DFT results

Q: What does r²SCAN give for the apatite-type Gd₅Si₃O₁₂N (0001) surface?
A: The surface energy is 1.03 J/m².

Task: estimate the r²SCAN result for the Ba₃InN (111) surface (#221).
Answer: surface energy 0.27 J/m²

Task: estimate the r²SCAN result for the La₇Mg₅Hf₃TaO₂₄ (011̄) surface (#1).
Answer: surface energy 1.34 J/m²

Task: estimate the r²SCAN result for the Cu₃Ta₄O₁₂ (112̄0) surface (#161).
Answer: surface energy 1.19 J/m²

Task: estimate the r2SCAN+rVV10 result for the Pt₄Ge (101̄0) surface (#156) (remark: perhaps lowered by a distortion).
Answer: surface energy 1.18 J/m²

Task: estimate the r²SCAN result for the Nb₅N₆ (101̄2) surface (#193).
Answer: surface energy 1.98 J/m²

Task: estimate the r2SCAN+rVV10 result for the TlAsO₄ (011) surface (#63).
Answer: surface energy 0.84 J/m²

Task: estimate the r²SCAN result for the RbGd₂H₂S₂ (0001) surface (#166).
Answer: surface energy 0.50 J/m²

Q: What does r²SCAN give for the NH₄AgZn₂F₆ (001) surface (#31)?
A: The surface energy is 0.52 J/m².

Q: What does r²SCAN give for the WO₃ (310) surface (#122)?
A: The surface energy is 0.61 J/m².

Task: estimate the r²SCAN result for the MgPt₂Sn₃ (201) surface (#115).
Answer: surface energy 0.88 J/m²

Q: What does r²SCAN give for the Th₂Rh₁₂As₇ (101̄1) surface (#147)?
A: The surface energy is 1.39 J/m².